Simulation summary

1. V2N in #162, interstitial B (B_i) diffusion, in the slowest direction, along [001]: RPBE + harmonic transition-state theory on rescaled r²SCAN geometries and vibrations (remark: not checked against measurements; the lowest interstitial has a host atom off its site, which may take a high barrier to reach; in the undisturbed crystal it would dissolve less, bind to vacancies more strongly and perhaps move faster; one saddle of the network is mostly a move of host atoms, with an assumed prefactor) base-10 logarithm of the diffusivity D (m²/s) at 100 °C -41.2, base-10 logarithm of the diffusivity D (m²/s) at 400 °C -25.6, base-10 logarithm of the diffusivity D (m²/s) at 800 °C -18.4, apparent activation energy of the diffusion coefficient at 400 °C 2.59 eV, log₁₀ of the diffusivity prefactor in m²/s at 400 °C -6.2
2. IrO2 in #136, interstitial P (P_i) diffusion, in the fastest direction, along [001]: PBEsol + harmonic transition-state theory on rescaled r²SCAN geometries and vibrations (remark: not checked against measurements; one saddle of the network is mostly a move of host atoms, with an assumed prefactor; most of the impurity would be trapped at vacancies, so a measured diffusivity would be lower; reaching this path from the most stable site may cost more) base-10 logarithm of the diffusivity D (m²/s) at 100 °C -26.5, base-10 logarithm of the diffusivity D (m²/s) at 400 °C -17.5, base-10 logarithm of the diffusivity D (m²/s) at 800 °C -13.3, apparent activation energy of the diffusion coefficient at 400 °C 1.50 eV, log₁₀ of the diffusivity prefactor in m²/s at 400 °C -6.2
3. AlTa2C in #194, interstitial N (N_i) diffusion, in the fastest direction, within the (001) plane: r²SCAN + harmonic transition-state theory (remark: not checked against measurements; one saddle of the network is mostly a move of host atoms, with an assumed prefactor) base-10 logarithm of the diffusivity D (m²/s) at 100 °C -43.3, base-10 logarithm of the diffusivity D (m²/s) at 400 °C -26.6, base-10 logarithm of the diffusivity D (m²/s) at 800 °C -18.8, apparent activation energy of the diffusion coefficient at 400 °C 2.77 eV, log₁₀ of the diffusivity prefactor in m²/s at 400 °C -5.8
4. single S atom inserted into amorphous Ta36Si14N50, mean over cells, no tunneling: r²SCAN + harmonic transition-state theory (remark: not checked against measurements; a cell of the glass isn't fully settled; the settled glass's own saddles weren't calculated, which makes the barrier unsure; a most stable site has a host atom moved to another place, and a lower one may have been missed; mostly host atoms move at a saddle, so the prefactor is poor; leaves out a cell with no converged saddle; for H in metallic glasses such barriers are mostly above the measured ones; a learned potential made the glass; may be off by several orders of magnitude) decimal logarithm of diffusivity D in m²·s⁻¹ at T = 25 °C -69.7, decimal logarithm of diffusivity D in m²·s⁻¹ at T = 100 °C -57.0, decimal logarithm of diffusivity D in m²·s⁻¹ at T = 400 °C -34.7
5. TiSi in #62, interstitial I (I_i) diffusion, at rest I takes a site of Si and pushes that atom out, in the slowest direction, along [010]: r²SCAN+rVV10 + harmonic transition-state theory on rescaled r²SCAN geometries and vibrations (remark: not checked against measurements; the lowest interstitial has a host atom off its site, which may take a high barrier to reach; in the undisturbed crystal it would dissolve less, bind to vacancies much more strongly and perhaps move faster; the small cell strains the interstitial, raising its energy; the small cell strains the saddle, raising its energy; one saddle of the network is mostly a move of host atoms, with an assumed prefactor; most of the impurity would be trapped at vacancies, so a measured diffusivity would be lower) base-10 logarithm of the diffusivity D (m²/s) at 100 °C -42.5, base-10 logarithm of the diffusivity D (m²/s) at 400 °C -26.6, base-10 logarithm of the diffusivity D (m²/s) at 800 °C -19.4, apparent activation energy of the diffusion coefficient at 400 °C 2.62 eV, log₁₀ of the diffusivity prefactor in m²/s at 400 °C -7.0
6. Ni2Si in #62, interstitial He (He_i) diffusion, in the fastest direction, along [010]: r²SCAN+rVV10 + harmonic transition-state theory on rescaled r²SCAN geometries and vibrations (remark: not checked against measurements; an unconverged hop may be higher; most of the impurity would be trapped at vacancies, so a measured diffusivity would be lower) base-10 logarithm of the diffusivity D (m²/s) at 100 °C -11.0, base-10 logarithm of the diffusivity D (m²/s) at 400 °C -8.7, base-10 logarithm of the diffusivity D (m²/s) at 800 °C -7.6, apparent activation energy of the diffusion coefficient at 400 °C 0.38 eV, log₁₀ of the diffusivity prefactor in m²/s at 400 °C -5.9
7. VSi2 in #180, interstitial P (P_i) diffusion, on the way P takes a site of Si and pushes that atom out, in the fastest direction, along [001]: PBEsol + harmonic transition-state theory on rescaled r²SCAN geometries and vibrations (remark: not checked against measurements; one saddle of the network is mostly a move of host atoms, with an assumed prefactor; a lower path may have been missed; most of the impurity would be trapped at vacancies, so a measured diffusivity would be lower) base-10 logarithm of the diffusivity D (m²/s) at 100 °C -24.0, base-10 logarithm of the diffusivity D (m²/s) at 400 °C -15.9, base-10 logarithm of the diffusivity D (m²/s) at 800 °C -12.2, apparent activation energy of the diffusion coefficient at 400 °C 1.33 eV, log₁₀ of the diffusivity prefactor in m²/s at 400 °C -5.9